Calculated properties

| Formula | Space group | Case | Method | Remark | Result |
|---|---|---|---|---|---|
| PbP | P4/mmm, No. 123 | - | r2SCAN+D3(BJ) | doubtful | average vF 11.35 10⁵ m/s |
| VPt3 | Pm-3m, No. 221 | under biaxial strain of -1% in the (111) plane | WC | doubtful | average vF 2.585 10⁵ m/s |
| β1-trinickel silicide | - | - | r2SCAN | - | average vF 1.724 10⁵ m/s |
| Ni2SeS | P-6m2 | - | LDA | - | average vF 3.923 10⁵ m/s |
| CoRh | P-6m2 | - | PBE | - | average vF 3.731 10⁵ m/s; spin polarization ratio near the Fermi energy -28.48 %; largest atomic spin magnetic moment 2.025 μB; unscreened plasma energy in the basal plane 6.627 eV; (ρλ)_avg over directions 6.275 10⁻¹⁶ Ω m²; basal-plane ρλ 6.234 10⁻¹⁶ Ω m² |
| ZrNbSi2 | Pmmm, No. 47 | - | PBEsol | - | average vF 5.162 10⁵ m/s |
| hafnium mononitride | P63/mmc, No. 194 | - | PBE | doubtful | average vF 5.039 10⁵ m/s |
| dhcp La | P63/mmc | started as P63/mmc | PBEsol | doubtful | average vF 2.564 10⁵ m/s |
| InAlNSb | R3m | on the lattice of InGaNSb | revPBE+D3 | doubtful | average vF 4.416 10⁵ m/s |
| LaErPAs | R3m, No. 160 | +1.5% strain applied along the [0001] axis | PBE | - | average vF 1.207 10⁵ m/s; largest atomic spin magnetic moment 2.725 μB; energy relative to the unstrained structure 1.434 meV per atom; longitudinal stress in uniaxial tension (+) or compression (−) 1.173 GPa |
| NiAg | R-3m, No. 166 | ε = +1.5% along [0001], all other strain components zero | PBEsol | - | average vF 3.049 10⁵ m/s; energy relative to the unstrained structure 2.361 meV per atom; longitudinal stress in uniaxial tension (+) or compression (−) 3.821 GPa |
| InBNSb | P3m1, No. 156 | - | PBE | doubtful | average vF 3.800 10⁵ m/s |
| alpha-cobalt | P63/mmc, No. 194 | - | PBEsol | doubtful | average vF 3.458 10⁵ m/s |
| AuCu3-type ThSn3 | - | - | rSCAN | doubtful | average vF 5.813 10⁵ m/s |
| arsenic | Pm-3m, No. 221 | - | PBEsol | - | average vF 16.83 10⁵ m/s |
| L12 Pt3Zn | - | - | PBE+SOC | doubtful | average vF 3.524 10⁵ m/s |